Calculated properties

MACE-MPA-0 (machine-learned potential) gives Sc3InO6 [R-3] (remark: without LO-TO splitting) a highest optical phonon frequency at Γ of 613 1/cm.
SevenNet-l3i5 (machine-learned potential) predicts that Ga6PdCe [P4/mmm] has an average volume per atom of 19 Å3/atom.